Simulation summary

At the HSE06 on r2SCAN geometries level, an O atom (bonded to 1 In and 2 Ga; 3.70 Å from the defect) at an O vacancy holding one H (charge +1; as H on metal; the missing O was bonded to 1 In, 2 Ga and 1 Zn; nearest metals Ga at 1.9 Å, Zn at 2.1 Å, In at 2.3 Å, Ga at 2.5 Å and Ga at 2.9 Å) in amorphous InGaZnO4 (a-InGaZnO4) (remark: such values missed their lab check; a learned potential made the glass) shows a NQCC C_Q for ¹⁷O of 6.09 MHz.